Task: estimate the AM05 result for AlCoRuZr (No. 216) (remark: doubtful: it includes the strain energy of another functional's geometry).
Answer: E_form -0.61 eV/atom

Task: estimate the WC result for Y2ScBiS6 (C2/m) (remark: doubtful: it includes the strain energy of another functional's geometry).
Answer: E_form -1.67 eV/atom

Task: estimate the DFT-LDA result for Fe2TiScC (No. 123).
Answer: E_form -0.26 eV/atom

Task: estimate the r²SCAN result for MnNbSb (No. 129).
Answer: E_form 0.05 eV/atom

Q: What does GGA-PBEsol give for PtNi4 (Immm)?
A: The E_form is -0.02 eV/atom.

Task: estimate the OFR2 result for CrAs2 (No. 205).
Answer: E_form -0.01 eV/atom

Q: What does vdW-DF-cx give for Ag5Y2Si2 (No. 123)?
A: The E_form is -0.26 eV/atom.

Task: estimate the GGA-PBEsol result for GaIn3As2Sb2 (No. 6).
Answer: E_form -0.10 eV/atom

Task: estimate the SevenNet-0 (machine-learned potential) result for VNbN2 (No. 25).
Answer: E_form -0.89 eV/atom

Task: estimate the r²SCAN result for Sn2GeSiP4 (No. 82).
Answer: E_form 0.12 eV/atom

Q: What does r²SCAN give for ordered CuTe0.5S0.5 (No. 36)?
A: The E_form is -0.08 eV/atom.

Task: estimate the MACE-MPA-0 (machine-learned potential) result for CdPb4Se2Te3 (No. 160).
Answer: E_form -0.45 eV/atom

Task: estimate the DFT-LDA result for PbN3I (No. 11) (remark: doubtful: it includes the strain energy of another functional's geometry).
Answer: E_form -0.11 eV/atom

Task: estimate the GGA-PBEsol result for In4Au2Pd (No. 166).
Answer: E_form -0.29 eV/atom

Q: What does HSE give for Ni3Ag3Co2 (No. 38) (remark: doubtful: it includes the strain energy of another functional's geometry)?
A: The E_form is 0.13 eV/atom.

Task: estimate the PET-OMat-S (machine-learned potential) result for CsCl-type LaSb (Pm-3m).
Answer: E_form -1.01 eV/atom
Experimentally, LaSb (NaCl type, Fm-3m) has a formation enthalpy of -70.8 kcal/mol.

Task: estimate the DFT-LDA result for AlYN2 (No. 12) (remark: doubtful: it includes the strain energy of another functional's geometry).
Answer: E_form -1.60 eV/atom

Task: estimate the PET-OMat-S (machine-learned potential) result for Pd3Ni3Ag2AuSn6 (R3).
Answer: E_form -0.28 eV/atom

Task: estimate the SevenNet-l3i5 (machine-learned potential) result for InCo4Sc5 (No. 123).
Answer: E_form -0.42 eV/atom

Task: estimate the r²SCAN result for PbGe4O9 (C2).
Answer: E_form -1.74 eV/atom

Task: estimate the GGA-PBEsol result for Sn2CdNa6 (No. 12).
Answer: E_form -0.17 eV/atom

Q: What does rev-vdW-DF2 give for AsS (No. 225)?
A: The E_form is 0.08 eV/atom.
Experiment gives AsS (α, realgar, P21/c) a formation enthalpy of -31.8 kJ/mol (298.15 K).

Q: What does vdW-DF give for In2AgCuS3Te (No. 8) (remark: doubtful: it includes the strain energy of another functional's geometry)?
A: The E_form is -0.45 eV/atom.

Q: What does PET-OMat-S (machine-learned potential) give for Al4In2N3Sb3 (No. 156)?
A: The E_form is -0.24 eV/atom.